Computed values

Q: What does HSE06 give for rhombohedral Ca2Rh3As (R-3m) (+1% biaxial (0001) strain at constant perpendicular cell length)?
A: The density of states within about 0.2 eV of the Fermi level is 0.390 states/eV per atom, the energy relative to the unstrained cell is 3.056 meV/atom and the mean in-plane stress, positive in tension is 2.625 GPa.

Q: What does r2SCAN+D3(BJ) give for tetragonal IrIn6 (P4/mmm) (biaxial ε_∥ = -3%, (001) plane)?
A: The density of states within about 0.2 eV of the Fermi level is 0.449 states/eV per atom and the mean in-plane stress, positive in tension is -2.849 GPa.

Q: What does HSE06 give for L12 CoPt3 (biaxial ε_∥ = -3%, (001) plane)?
A: The density of states within about 0.2 eV of the Fermi level is 0.465 states/eV per atom, the spin polarisation near the Fermi level is 1.23 %, the largest spin moment on one atom is 2.475 μB, the energy relative to the unstrained cell is 26.04 meV/atom and the mean in-plane stress, positive in tension is -10.67 GPa.
Measurements on unstrained CoPt3 (Cu3Au type, Pm-3m) find an ordered moment of 1.64 μB (for Co, atomically ordered).

Q: What does LDA give for orthorhombic Y2RhCdAl4 (Amm2)?
A: The density of states within about 0.2 eV of the Fermi level is 0.365 states/eV per atom.

Q: What does vdW-DF3-opt2 give for trigonal Y3PSe2 (P-3m1)?
A: The density of states within about 0.2 eV of the Fermi level is 0.415 states/eV per atom.

Task: estimate the GGA-PBEsol result for rhombohedral Ca3La2 (R-3m).
Answer: density of states within about 0.2 eV of the Fermi level 1.404 states/eV per atom, shear modulus (Hill average) 10.18 GPa, Young's modulus (Hill average) 26.40 GPa, elastic constant C11 40.60 GPa, elastic constant C12 18.16 GPa and elastic constant C13 7.76 GPa

Q: What does GGA-PBEsol give for orthorhombic RuRh3 (Pmmm)?
A: The density of states within about 0.2 eV of the Fermi level is 1.104 states/eV per atom, the mean Fermi velocity is 4.642 10⁵ m/s, the shear modulus (Hill average) is 192.6 GPa, the Young's modulus (Hill average) is 478.3 GPa, the Drude plasma energy (mean over directions) is 8.262 eV and the resistivity times mean free path, ρλ (mean over directions) is 4.335 10⁻¹⁶ Ω m².

Task: estimate the GGA-PBEsol result for MnFePtGa (F-43m) (on the lattice of MnFeNiGa).
Answer: density of states within about 0.2 eV of the Fermi level 0.518 states/eV per atom, mean Fermi velocity 1.951 10⁵ m/s, spin polarisation near the Fermi level 87.76 % and largest spin moment on one atom 2.780 μB

Q: What does BEEF-vdW give for rhombohedral Sc2TeS (R3m) (+2% biaxial (11-20) strain at constant perpendicular cell length) (remark: doubtful: the average over energy may be far from the value at the Fermi level itself, and can even change the other way)?
A: The density of states within about 0.2 eV of the Fermi level is 0.282 states/eV per atom.

Q: What does HSE06 give for rhombohedral Zr2AlC (R-3m)?
A: The density of states within about 0.2 eV of the Fermi level is 0.263 states/eV per atom and the mean Fermi velocity is 6.413 10⁵ m/s.

Q: What does N12 give for Sc3AgIn2 (P4/mmm)?
A: The density of states within about 0.2 eV of the Fermi level is 0.878 states/eV per atom.

Q: What does WC give for orthorhombic YCoAl2 (Cmcm) (ε_[100] = +1.5%, uniaxial)?
A: The density of states within about 0.2 eV of the Fermi level is 0.789 states/eV per atom.